* rock-salt PbTe (#225): PBE0 calculated energy band gap 1.72 eV; vs experiment: band gap = 0.32 eV (rock salt, 300 K)
* Ag2WO4 (#34): PBE0 (remark: the highest of several in any direction) zone-centre longitudinal optic mode frequency 929 cm^-1